Within r2SCAN+rVV10, GaBaLiSb2 (I-4m2) is found to have a nearest-neighbour bond length d(Ga–Sb) of 2.76 Å, a nearest-neighbour bond length d(Li–Sb) of 2.76 Å and a nearest-neighbour bond length d(Ba–Sb) of 3.64 Å.
Sc3CaSe4 (P4/mmm) was studied in r²SCAN, where its ε2^inter(0.5 eV) equals 11, its ε2^inter(0.75 eV) equals 30, its ε2^inter(1 eV) equals 10, its ε2^inter(1.25 eV) equals 5.5, its ε2^inter(1.5 eV) equals 2.7 and its ε2^inter(2 eV) equals 1.3.
Within r²SCAN, SrAgSe2O6 (C2/c) is found to have a Vzz(Ag) of 4.85 ×10²¹ V/m², an Ag-site field-gradient asymmetry parameter of 0.62, a Vzz(Sr) of -2.39 ×10²¹ V/m², a Sr-site field-gradient asymmetry parameter of 0.09, a magnitude of the Sr quadrupole coupling constant of 17.6 MHz and a Sr NQR frequency ν_NQR (highest line) of 2.93 MHz.
Within r²SCAN, NiSrP2 (Cmcm) is found to have a resistivity–mean free path product along the worst axis of 44.3 ×10⁻¹⁶ Ω m².